Simulation summary

Calculations on MgTiCu4Zn2 [P4/mmm] with DFT (r2SCAN) yield an elastic stiffness constant C11 of 221 GPa, an elastic stiffness constant C12 of 27.2 GPa, an elastic stiffness constant C13 of 107 GPa, an elastic stiffness constant C33 of 142 GPa, an elastic stiffness constant C44 of 86.0 GPa and an elastic stiffness constant C66 of 15.2 GPa.

With DFT (r2SCAN), we obtain for Ni3Ir [C2/m] an elastic stiffness constant C46 of 27.5 GPa.

Calculations on Zr3BiTe [P21/m] with r2SCAN+rVV10 yield an elastic stiffness constant C44 of 47.1 GPa, an elastic stiffness constant C55 of 33.4 GPa, an elastic stiffness constant C66 of 72.6 GPa, an elastic stiffness constant C15 of 19.2 GPa, an elastic stiffness constant C25 of 4.3 GPa and an elastic stiffness constant C35 of 16.5 GPa.

With r2SCAN+rVV10, we obtain for PdSnS4 [C2/m] an elastic stiffness constant C46 of -7.1 GPa.

With DFT (r2SCAN), we obtain for Ba3Pt2Zn4 [C2/m] an elastic stiffness constant C44 of 11.0 GPa, an elastic stiffness constant C55 of 14.9 GPa, an elastic stiffness constant C66 of 13.1 GPa, an elastic stiffness constant C15 of -2.6 GPa, an elastic stiffness constant C25 of -8.6 GPa and an elastic stiffness constant C35 of -1.7 GPa.

Calculations on Bi2MnTiO6 [R3] with r2SCAN+U yield an elastic stiffness constant C15 of -9.4 GPa.

Calculations on La3Ni2Zn2 [C2/m] with DFT (r2SCAN) yield an elastic stiffness constant C46 of 2.7 GPa.

Calculations on Sr2GaSiP [P21/m] with r2SCAN+rVV10 yield an elastic stiffness constant C44 of 26.0 GPa, an elastic stiffness constant C55 of 16.7 GPa, an elastic stiffness constant C66 of 24.4 GPa, an elastic stiffness constant C15 of 4.6 GPa, an elastic stiffness constant C25 of -1.0 GPa and an elastic stiffness constant C35 of 3.5 GPa.

With DFT (r2SCAN), we obtain for ZrAlSi [Cmcm] an elastic stiffness constant C44 of 50.3 GPa, an elastic stiffness constant C55 of 69.0 GPa and an elastic stiffness constant C66 of 96.8 GPa.

With DFT (r2SCAN), we obtain for Ca6Ag2Zn [Fmmm] an elastic stiffness constant C44 of 14.9 GPa, an elastic stiffness constant C55 of 16.5 GPa and an elastic stiffness constant C66 of 14.8 GPa.

With DFT (r2SCAN), we obtain for Y2CoIn [P4/mmm] an elastic stiffness constant C11 of 116 GPa, an elastic stiffness constant C12 of 33.2 GPa, an elastic stiffness constant C13 of 52.2 GPa, an elastic stiffness constant C33 of 105 GPa, an elastic stiffness constant C44 of 52.7 GPa and an elastic stiffness constant C66 of 47.6 GPa.

With DFT (r2SCAN), we obtain for Gd5Ru2 [C2/c] an elastic stiffness constant C46 of -2.0 GPa.

Calculations on ScGa2MoO6 [C2/c] with r2SCAN+U yield an elastic stiffness constant C46 of 8.9 GPa.

With DFT (r2SCAN), we obtain for Mg3Zn2In2 [C2/m] an elastic stiffness constant C11 of 75.8 GPa, an elastic stiffness constant C12 of 34.2 GPa, an elastic stiffness constant C13 of 30.6 GPa, an elastic stiffness constant C22 of 87.8 GPa, an elastic stiffness constant C23 of 36.8 GPa and an elastic stiffness constant C33 of 77.7 GPa.

With DFT (r2SCAN), we obtain for NbON [C2/m] an elastic stiffness constant C11 of 312 GPa, an elastic stiffness constant C12 of 161 GPa, an elastic stiffness constant C13 of 142 GPa, an elastic stiffness constant C22 of 365 GPa, an elastic stiffness constant C23 of 104 GPa and an elastic stiffness constant C33 of 376 GPa.

Calculations on Ba2AlS4 [P-1] with r2SCAN+rVV10 yield an elastic stiffness constant C44 of 23.7 GPa, an elastic stiffness constant C55 of 21.6 GPa, an elastic stiffness constant C66 of 18.1 GPa, an elastic stiffness constant C14 of -1.9 GPa, an elastic stiffness constant C15 of 0.9 GPa and an elastic stiffness constant C16 of 0.6 GPa.

With r2SCAN+U, we obtain for Zn3CoO4 [Pmn21] an elastic stiffness constant C44 of 35.9 GPa, an elastic stiffness constant C55 of 36.0 GPa and an elastic stiffness constant C66 of 39.0 GPa.

Calculations on Ag2GeS3 [Cc] with DFT (r2SCAN) yield an elastic stiffness constant C11 of 69.5 GPa, an elastic stiffness constant C12 of 44.5 GPa, an elastic stiffness constant C13 of 39.3 GPa, an elastic stiffness constant C22 of 97.4 GPa, an elastic stiffness constant C23 of 45.5 GPa and an elastic stiffness constant C33 of 84.0 GPa.

With DFT (r2SCAN), we obtain for Ba2(Se2O5)(SeO3) [P-1] an elastic stiffness constant C24 of 1.8 GPa, an elastic stiffness constant C25 of -1.6 GPa, an elastic stiffness constant C26 of 0.0 GPa, an elastic stiffness constant C34 of -1.8 GPa, an elastic stiffness constant C35 of -4.3 GPa and an elastic stiffness constant C36 of 3.1 GPa.

With r2SCAN+U, we obtain for MgFeP2O7 [P-1] an elastic stiffness constant C44 of 43.9 GPa, an elastic stiffness constant C55 of 42.3 GPa, an elastic stiffness constant C66 of 48.2 GPa, an elastic stiffness constant C14 of -0.1 GPa, an elastic stiffness constant C15 of 33.8 GPa and an elastic stiffness constant C16 of 1.1 GPa.

With DFT (r2SCAN), we obtain for Sr5PtAu [P21/m] an elastic stiffness constant C44 of 16.3 GPa, an elastic stiffness constant C55 of 14.2 GPa, an elastic stiffness constant C66 of 11.0 GPa, an elastic stiffness constant C15 of -2.9 GPa, an elastic stiffness constant C25 of -3.7 GPa and an elastic stiffness constant C35 of -2.6 GPa.

Calculations on CsK2Au3Bi2 [R-3m] with r2SCAN+rVV10 yield an elastic stiffness constant C11 of 33.9 GPa, an elastic stiffness constant C12 of 15.5 GPa, an elastic stiffness constant C13 of 16.4 GPa, an elastic stiffness constant C33 of 40.2 GPa, an elastic stiffness constant C44 of 16.2 GPa and an elastic stiffness constant C14 of -2.4 GPa.

Calculations on C8H12CdN8O4 [P21/c] with r2SCAN+rVV10 yield an elastic stiffness constant C11 of 32.9 GPa, an elastic stiffness constant C12 of 16.3 GPa, an elastic stiffness constant C13 of 39.3 GPa, an elastic stiffness constant C22 of 28.6 GPa, an elastic stiffness constant C23 of 19.8 GPa and an elastic stiffness constant C33 of 92.8 GPa.

Calculations on C10H8Br2CdN2 [C2/c] with r2SCAN+rVV10 yield an elastic stiffness constant C44 of 0.5 GPa, an elastic stiffness constant C55 of 11.8 GPa, an elastic stiffness constant C66 of 1.4 GPa, an elastic stiffness constant C15 of 5.4 GPa, an elastic stiffness constant C25 of -0.3 GPa and an elastic stiffness constant C35 of 2.8 GPa.

With r2SCAN+rVV10, we obtain for Pd4Te3Br4 [P-1] an elastic stiffness constant C11 of 59.2 GPa, an elastic stiffness constant C12 of 13.5 GPa, an elastic stiffness constant C13 of 15.8 GPa, an elastic stiffness constant C22 of 43.6 GPa, an elastic stiffness constant C23 of 11.5 GPa and an elastic stiffness constant C33 of 40.9 GPa.

Calculations on CuNiSbS3 [P212121] with DFT (r2SCAN) yield an elastic stiffness constant C44 of 20.7 GPa, an elastic stiffness constant C55 of 33.5 GPa and an elastic stiffness constant C66 of 33.5 GPa.

With r2SCAN+U, we obtain for SrCrF4 [C2/c] an elastic stiffness constant C46 of -0.6 GPa.

Calculations on Sc2IrCuGa4 [Amm2] with DFT (r2SCAN) yield an elastic stiffness constant C44 of 48.8 GPa, an elastic stiffness constant C55 of 75.7 GPa and an elastic stiffness constant C66 of 99.1 GPa.

Calculations on CsGdCdSe3 [Cmcm] with r2SCAN+rVV10 yield an elastic stiffness constant C11 of 63.0 GPa, an elastic stiffness constant C12 of 15.5 GPa, an elastic stiffness constant C13 of 13.6 GPa, an elastic stiffness constant C22 of 34.0 GPa, an elastic stiffness constant C23 of 10.4 GPa and an elastic stiffness constant C33 of 77.6 GPa.

With DFT (r2SCAN), we obtain for CaGd2O4 [Cmcm] an elastic stiffness constant C44 of 72.0 GPa, an elastic stiffness constant C55 of 4.8 GPa and an elastic stiffness constant C66 of 41.5 GPa.

With r2SCAN+U, we obtain for BiZnFeO5 [P21/c] an elastic stiffness constant C46 of 0.5 GPa.

Calculations on Rb2PtH6 [Fm-3m] with DFT (r2SCAN) yield an elastic stiffness constant C11 of 25.9 GPa, an elastic stiffness constant C12 of 11.3 GPa and an elastic stiffness constant C44 of 7.9 GPa.